DFT results

## ε-CoSi, +3% strain along the [111] axis, no transverse cell relaxation
MACE-MPA-0 (machine-learned potential) results
lowest Γ-point phonon frequency excluding acoustic modes (imaginary reported as negative): 153.1 cm-1

## trigonal Ni2CuIn3 (space group P-3m1, trigonal)
PET-OMat-S (machine-learned potential) results
lowest Γ-point phonon frequency excluding acoustic modes (imaginary reported as negative): 65.63 cm-1

## trigonal Ag2TeF6 (space group P-31m, trigonal)
HSE results
lowest Γ-point phonon frequency excluding acoustic modes (imaginary reported as negative): -145.3 cm-1

## monoclinic Ca2CdIBr5 (space group Cm, monoclinic), +2.4% uniaxial deformation along [010]
PET-OMAD-S+D3(BJ) (machine-learned potential) results
lowest Γ-point phonon frequency excluding acoustic modes (imaginary reported as negative): 29.51 cm-1

## tetragonal LuScTi4Co6 (space group I4/mmm, tetragonal)
GGA-PBEsol results
lowest Γ-point phonon frequency excluding acoustic modes (imaginary reported as negative): 80.64 cm-1

## tetragonal K2HgSnSe4 (space group I-42m, tetragonal), biaxially strained by +3% in the (001) plane, cell otherwise fixed
r²SCAN results
lowest Γ-point phonon frequency excluding acoustic modes (imaginary reported as negative): 34.75 cm-1

## trigonal GaInAsSb (space group P3m1, trigonal), biaxially strained by +1.5% in the (11-20) plane, cell otherwise fixed
r²SCAN results
lowest Γ-point phonon frequency excluding acoustic modes (imaginary reported as negative): 28.04 cm-1

## cubic Mg2HgSn (space group Fm-3m, cubic)
DFT-LDA results
lowest Γ-point phonon frequency excluding acoustic modes (imaginary reported as negative): 62.21 cm-1

## L12 PtPd3 (space group Pm-3m)
HSE results
lowest Γ-point phonon frequency excluding acoustic modes (imaginary reported as negative): 135.2 cm-1

## tetragonal Rb2TiBr6 (space group I4/m, tetragonal)
GGA-PBEsol results
lowest Γ-point phonon frequency excluding acoustic modes (imaginary reported as negative): 18.31 cm-1
ε_∞ (isotropic average): 4.335
orientationally averaged refractive index in the long-wavelength limit: 2.082

## hexagonal LiCdSb (space group P63mc, hexagonal)
GGA-PBEsol results
lowest Γ-point phonon frequency excluding acoustic modes (imaginary reported as negative): 42.74 cm-1

## Ga4NAs3 (space group Pmm2), on the lattice of Ga4NP3
r²SCAN results
lowest Γ-point phonon frequency excluding acoustic modes (imaginary reported as negative): 63.61 cm-1

## tetragonal ZrCuGeSi (space group P4/nmm, tetragonal)
HSEsol results
lowest Γ-point phonon frequency excluding acoustic modes (imaginary reported as negative): 105.5 cm-1

## rhombohedral CaYB2O6 (space group R-3, rhombohedral)
r²SCAN results
lowest Γ-point phonon frequency excluding acoustic modes (imaginary reported as negative): 128.8 cm-1

## tetragonal InGaAsP (space group P-4m2, tetragonal), +1.5% strain along the [001] axis, no transverse cell relaxation
HISS results
lowest Γ-point phonon frequency excluding acoustic modes (imaginary reported as negative): 59.57 cm-1

## ZrPt4Sn (space group F-43m)
MACE-MPA-0 (machine-learned potential) results
lowest Γ-point phonon frequency excluding acoustic modes (imaginary reported as negative): -64.59 cm-1